Task: estimate the PBEsol on r²SCAN geometries result for Nb diffusing by the vacancy mechanism in zirconium diboride [P6/mmm] (on Zr's site, paired with a vacancy of Zr) (remark: not checked against measurements; may not be converged with the cell's size).
Answer: solute–vacancy binding enthalpy at 0 K (positive when the pair is bound) 0.34 eV

Task: estimate the G0W0@ωB97X-D3(BJ)//ωB97X-D3(BJ) result for gaseous Ru(Me-amd)(CO)2 (name: dicarbonyl(N,N'-dimethylacetamidinato)ruthenium) (remark: not checked against measurements).
Answer: EB of occupied level 13 (numbered from the HOMO, degenerate levels grouped) 14.8 eV, EB of occupied level 14 (numbered from the HOMO, degenerate levels grouped) 15.1 eV, EB of occupied level 15 (numbered from the HOMO, degenerate levels grouped) 15.1 eV, EB of occupied level 16 (numbered from the HOMO, degenerate levels grouped) 15.4 eV, EB of occupied level 17 (numbered from the HOMO, degenerate levels grouped) 15.7 eV and EB of occupied level 18 (numbered from the HOMO, degenerate levels grouped) 16.3 eV

Q: What does LC-ωPBE + transition-state theory with a kT/h prefactor give for •C(C)_3 defect near the interface of SiO₂ on diamond(111) (0.7 Å into the diamond from interface 1, total charge 0, reaction: C• + HF → C-F + H) (remark: one path at one site in one model; not checked against measurements)?
A: The lg(kf/s⁻¹), ZPE-corrected, at 125 °C is -27.5, the lg(kf/s⁻¹), ZPE-corrected, at 400 °C is -10.8, the log10 k_−1 (k_−1 in s⁻¹, reverse step, ZPE-corrected) at 125 °C is -4.2 and the log10 k_−1 (k_−1 in s⁻¹, reverse step, ZPE-corrected) at 400 °C is 3.0.

Task: estimate the HSE06 result for the Bi_Zn defect in MgZn₇Se₈ [F-43m] (an ordered alloy, on the 4b site with 4 Se neighbours at a mean 2.47 Å) (remark: a further charge may be stable).
Answer: maximum stable charge state 1 e and lowest stable net charge 0.00 e

Task: estimate the r2SCAN result for interstitial I (Iᵢ) diffusion in tantalum nitride [P-62m] (at rest I takes a site of N and pushes that atom out, at the highest saddle for diffusion along [001], I next to 6 Ta and 8 N, host Ta displaced off the lattice sites).
Answer: shortest I-Ta interatomic distance 2.44 Å, shortest I-N interatomic distance 2.46 Å and d(I–V_Ta) with the vacancy at the nearest ideal Ta site 1.43 Å

Q: What does r²SCAN ΔSCF on r²SCAN+rVV10 geometries give for a C atom (bonded to O and 2 C) of intact adsorbed hexafluoroacetylacetone (enol) on bare (111) slab of bixbyite-phase In₂O₃ (coverage 0.56 per nm²) (remark: not checked against measurements)?
A: The XPS chemical shift of C 1s referenced to C bound to O and 2 C in gaseous Hhfac, with bond lengths to heavy atoms of 1.31, 1.36 and 1.52 Å is -2.54 eV, the initial-state part of the C 1s shift (relative to C bonded to O and 2 C in gaseous Hhfac, 1.31, 1.36 and 1.52 Å from its heavy neighbours) is -1.32 eV and the final-state (screening) part of the C 1s shift (relative to C bonded to O and 2 C in gaseous Hhfac, 1.31, 1.36 and 1.52 Å from its heavy neighbours) is -1.22 eV.

Q: What does r2SCAN give for the Oᵢ defect in Nb₄N₃ [I4/mmm] (O takes a site of N and pushes that atom out, under 1 bar each of H2O and H2, if no compound forms) (remark: not checked against measurements; the lowest interstitial has a host atom off its site, which may take a high barrier to reach; in the undisturbed crystal it would dissolve less, bind to vacancies more strongly and perhaps move faster; beyond the dilute limit, so only a formal value)?
A: The log10 of the oxygen solubility (atoms per host atom) at 100 °C is 2.9, the log10 of the oxygen solubility (atoms per host atom) at 400 °C is 0.8 and the log10 of the oxygen solubility (atoms per host atom) at 800 °C is 0.0.

Task: estimate the RPBE//rev-vdW-DF2 result for CH₃CH₂OH* → CH₂CH₂OH* + H* on Ru(0001) precovered with 5.9 CH₃/nm² (1.02 nm² cell) (remark: not checked against measurements).
Answer: reaction energy relative to isolated adsorbed species, without coadsorbate interactions 0.27 eV

Q: What does r2SCAN give for Cu incorporated on the Si sublattice where Si-terminated CoSi₂(111) meets Ru(0001) in a coincidence lattice (one solute atom per 0.86 nm², matched at 7:13 surface cells, rotated by 5.2°, Ru strained by 2% and 2%) (remark: not checked against measurements; an idealized interface, with no sites tried inside the Ru)?
A: The segregation energy at the most stable site, relative to a substitutional site in bulk CoSi₂ (negative = favorable segregation) is -0.49 eV.

Task: estimate the LAK on r²SCAN geometries result for an O atom (bonded to 2 In and 1 Zn; 3.36 Å from the defect) at an O vacancy holding two H (charge 0; as two H on metals; the missing O was bonded to 1 In and 3 Zn; nearest metals Zn at 1.8 Å, In at 1.8 Å, Zn at 2.2 Å, Zn at 2.7 Å and In at 3.2 Å) in a-InZnO (In:Zn = 1:2) (remark: such values missed their lab check; a learned potential made the glass).
Answer: oxygen-17 quadrupolar coupling C_Q 4.55 MHz

Task: estimate the r²SCAN on r²SCAN+rVV10 geometries result for the reaction Se-Se + CH3OH → Se-OCH3 + H-Se of one molecule with one Se-Se bond in amorphous-phase GeSe₂ (at one 2.36 Å bond picked for a low transition state, with the attacked Se bonded to 1 Ge and 1 Se, and the leaving Se to 1 Se and 1 Ge at an angle of 101° to the bond) (remark: the same calculation in r2SCAN+rVV10 missed its lab check on reaction energies; a learned potential made the glass).
Answer: ΔrE relative to the infinitely separated molecule and glass, negative if exoergic 1.39 eV

Task: estimate the r2SCAN result for interstitial O near the interface of SiO2 on Si0.5Ge0.5(001) strained to Si (3.7 Å into the amorphous SiO2 from interface 2, bonded to 1 O + 1 Si at charge 0, bonded to 2 Si at charge -2, Fermi level at the VBM of Si0.5Ge0.5, against O2 molecules) (remark: one site in one model; its depth differs with its charge; not checked against measurements).
Answer: formation energy, charge state -1 0.62 eV

Task: estimate the r²SCAN+rVV10 result for the etch step (*N)2SiF2 + HF(g) + HF(g) → (*N)SiF3 + *NH + HF(g) (HF breaking the Si-N back bond, with a second HF as the proton's relay; once the site has reacted with 1 HF) on β-Si3N4(10-10) with 4.5 NH2 and 4.5 NH per nm² (1.32 nm² cell) (remark: this method missed its lab check on barriers; a higher saddle may lie on the way; a proton is already shared or passed in the adsorbed state).
Answer: forward barrier from the adsorbed state 2.07 eV

Q: What does HSE06 ΔSCF on r²SCAN+rVV10 geometries give for a surface O atom (bonded to 4 Ga; 1.6 Å below the adsorbate-free surface's top heavy atom) beside reacted H2S (split into SH (on Ga) and H (on O)) on β-Ga₂O₃ (010) surface without adsorbates (coverage 0.73 per nm²) (remark: its lab check passed, but had no case like this; the surface is metastable, as it has a lower form; other products may be lower)?
A: The O 1s core ionization energy (relative to the vacuum level of the surface with no adsorbate, calibrated using one experimental peak) is 536.79 eV and the O 1s relative binding energy (substrate line set to zero) is 0.50 eV.

Q: What does ωB97M-V/SMD//B3LYP-D4 with no outer waters give for [As(C₆H₄O₂)₂(OH)₂]⁻ in aqueous solution (octahedral, singlet, ligand bound by 4 phenolic O; ligand, in any protonation state: catecholate)?
A: The lowest Wiberg bond order from As to the ligand's phenolic O is 0.53, the highest Wiberg bond order from As to the ligand's phenolic O is 0.56 and the Wiberg bond order of the As–hydroxide bond is 0.67.

Task: estimate the result of a mean-field microkinetic model on optB88-vdW//rev-vdW-DF2 (worse than guessing on published processes) for thermal ALD of Ni on Ni(111) from Ni(acac)2, then O2, then H2 (doses: 10 Pa for 2 s then 100 Pa for 10 s then 100 Pa for 10 s, with 5 s purges, acac: acetylacetonate) (remark: this model missed its lab check; the model has no sink for the precursor's carbon, so any that stays limits growth; no sign that the precursor is stable).
Answer: T_max of the ALD window (temperature scan from 50 to 400 °C) 400 °C

Q: What does r²SCAN+rVV10 give for the etch step *OH + *OH → *O + H2O(g) (H2O forming from OH and a neighbouring OH; once the site has reacted with 2 HCl) on pristine (111) facet of bixbyite-phase Y₂O₃ (1.94 nm² cell)?
A: The highest occupied energy level of the slab relative to vacuum after the reaction step and removal of any gaseous product is -6.12 eV, the position of the slab's lowest empty electronic level after the step and loss of any gaseous product (vacuum level set to zero) is -2.79 eV and the post-reaction outward dipole of the simulation cell minus that of the pre-reaction surface (any gas-phase product excluded) is -0.33 e Å.

Task: estimate the optB88-vdW//rev-vdW-DF2 result for the reaction Sc(N(CH3)2)2* → Sc(CH3NCH2)(N(CH3)2)* + H* on Sc/Si-terminated ScSi(010) (axes c < a < b) (remark: this method puts whole depositions too far uphill).
Answer: reaction energy relative to isolated adsorbed species, without coadsorbate interactions -0.49 eV

Task: estimate the HSE06 result for the H-decorated V_N near the interface between Si₃N₄ and the polar GaN surfaces (3.4 Å into the amorphous Si3N4 from interface 1, the Ga face, (0001), of GaN against Si3N4) (remark: one site in one model; the passivant doesn't stay bonded at the defect; its depth differs with its charge).
Answer: net magnetic moment (spin only) in charge state +2 0.00 μ_B, d(H–N), shortest bond of the H atom, q = +2 1.021 Å and partial charge of the hydrogen atom from intrinsic atomic orbitals, charge state +2 0.32 e

Task: estimate the r2SCAN result for an O vacancy near the interface of amorphous ZrO2 on amorphous SiO2 (4.1 Å into the amorphous SiO2 from interface 2, at a site bonded to 2 Si) (remark: one site in one model; not converged with the cell's size; the same calculation in HSE06 missed its lab check).
Answer: effective correlation energy U (negative for negative-U behavior), charge state +1 -1.61 eV

Task: estimate the RPBE//r²SCAN+rVV10 result for the reaction NH2(surface) + 1/2 F2(g) → F(surface) + 1/2 N2(g) + H2(g) on restructured low-cristobalite SiO₂(101) carrying NH₂, after exchanging 0.6 NH₂ nm⁻² for F (1.63 nm² cell) (remark: not checked against measurements; the surface is metastable, as it has a lower form).
Answer: average ΔE of reaction over the coverage range from zero to the present coverage -2.78 eV

Task: estimate the PBE0-D3(BJ)/SMD//B3LYP-D4 result for the two-HF pathway for In–O cleavage in the In(OH)₂(H₂O)-OIn(OH)₂(H₂O) model of In₂O₃ in aqueous solution (3 further explicit waters, etchant at 1 mol/L, its parts already together, a path on which the metal first binds the new group) (remark: this method missed its lab check; includes the metal's uptake of water; the metal may hold too few waters; forms with a further bridge, which can be much lower, were left out).
Answer: Gibbs free energy change from the separated reactants to the product complex at 25 °C -70.4 kJ/mol

Task: estimate the DD-PBE0 on HSE06 geometries result for C on O's site next to Ti on Hf's site in HfZrO4 [Pc] (polar orthorhombic phase, Hf and Zr in alternate (001) planes, charge -1, spin 1/2, on the O site with 2 Hf and 1 Zr at a mean 2.11 Å, about C1 symmetry, nucleus: Ti with 1 C at 1.90 Å and 6 O at 2.06 to 2.42 Å, part of the defect, 1.9 Å from the atom with the most spin) (remark: not checked against measurements; this charge is never the stable one).
Answer: ⁴⁷Ti quadrupolar coupling constant -49.5 MHz

Task: estimate the r²SCAN+rVV10 result for the reaction B-O + HBr → B-Br + H-O of one molecule with one B-O bond in borophosphosilicate glass (Si₂₈B₆P₄O₇₅, B:P:Si = 3:2:14) (at one 1.37 Å bond picked for a low transition state, with the attacked B bonded to 3 O, and the leaving O to 1 B and 1 Si at an angle of 118° to the bond, in the product) (remark: the glass is a bond-switching model; the attacked bond doesn't fully break).
Answer: separation between the B under attack and the departing O 1.59 Å, r(B_attacked–Br_molecule) 2.09 Å, interatomic distance between the reacting molecule's Br and the migrating H 2.81 Å and separation between the departing oxygen and the hydrogen being transferred 0.98 Å

Task: estimate the r²SCAN+rVV10 result for Hf₀.₅Zr₀.₅O₂:Ba (Pca2₁, 3.12% cation-site substitution, 1.56% of O sites vacant for charge balance) ((001) film at -2% biaxial strain, one quasi-random Zr16Hf15BaO63 cell, lowest unconstrained path found for polarization reversal in 32 formula units) (remark: not checked against measurements).
Answer: polarisation switching barrier 29.5 meV per formula unit

Task: estimate the optB86b-vdW on r²SCAN geometries result for Rh diffusing by the vacancy mechanism in iridium monosilicide [Pnma] (starting from Rh on Si's site and a vacancy of Si, whose lowest pair has Rh moved to Ir's site, axes b < a < c, rich limits set by the pure elements or spontaneous vacancies, ignoring other compounds) (remark: the same calculation in r2SCAN missed its lab check; an upper bound; diffusion in real samples may be far faster).
Answer: diffusion activation energy at the equilibrium vacancy concentration under Ir-rich conditions 2.47 eV and diffusion activation energy at the equilibrium vacancy concentration under Si-rich conditions 3.76 eV

Task: estimate the r²SCAN+rVV10 result for (Al, V)-codoped t-Hf₀.₅Zr₀.₅O₂ (P42/nmc) with dopants on 9.38% and 9.38% of cation sites, respectively (stress-free, one quasi-random Hf13Zr13Al3V3O64 cell) (remark: the tetragonal cell is distorted, and is tetragonal only on average).
Answer: mean Born charge of aluminum 3.24 e, mean Born charge of hafnium 5.25 e, mean Born charge of zirconium 5.37 e, mean Born charge of vanadium 5.38 e and mean Born charge of oxygen -2.56 e

Task: estimate the LAK ΔSCF on r²SCAN geometries result for an O atom (bonded to 3 Hf at 2.01 to 2.22 Å; 2.9 Å from the defect's centre; 4.8 Å into the monoclinic HfO2(001) from the electrode's outer plane) at Cl on O's site (2.2 Å into the monoclinic HfO2(001) from the electrode's outer plane) in a stack of m-phase HfO₂(001) contacted on both sides by Ti₃AlC(001) (remark: atoms' shifts narrowly missed their lab check; one small model of the interface; the stack's own moments are left out).
Answer: EB(O 1s, with defect) − EB(O 1s, same atom without defect) -0.26 eV

Task: estimate the PBEsol result for an uncharged 180° domain wall in an SnS-type monolayer of PbGeTe2 (Ge and Te above, Pb and Te below) (started on a row with an upper metal, two walls per 10 cells) (remark: not checked against measurements; the wall may be at a saddle, and functionals differ widely).
Answer: domain wall energy (negative if stripe domains are favored) 27.88 meV/Å, domain-wall width from the steepest row-to-row gradient 8.0 Å and maximum polar displacement between domain walls normalized to the single-domain value 0.98

Task: estimate the r²SCAN+rVV10 result for Zn₀.₆₇Mg₀.₃₃O, layered hexagonal, buckling suppressed by constraint, In dopant on 4.17% and compensating V_cation on 2.08% of cation sites (stress-free, one quasi-random Zn29Mg16In2O48 cell).
Answer: effective coordination number of O 4.6 and d_mean(O), bond length 2.036 Å

Q: What does ωB97M-V/SMD//B3LYP-D4 give for the first intermediate in the aqueous cleavage of the Si-N bond of Si(CH₂SiH₃)(OH)₂-NHSiH₃ (a cluster model of SiCN) by water (helped by NH₃) (3 further explicit waters, etchant at 1 mol/L, associative path; at this point: adduct)?
A: The Si-N WBO (bond to leaving group) is 0.71, the net atomic charge of the silicon centre from intrinsic atomic orbitals is 1.71 e and the q_IAO(leaving N) is -1.16 e.

Task: estimate the PBEsol result for the band of the symmetric C-H stretch of CH3 bonded to C (one mode per cell) at the reacting site after the step O-H* + Si(nPr)Cl3 → O-Si(nPr)Cl2* + HCl on hydroxyl-covered (0001) face of alpha-Al₂O₃ with 15.3 bridged OH groups/nm² (1.4 nm² cell) (remark: the product may have lower forms).
Answer: average length of the stretching bonds 1.106 Å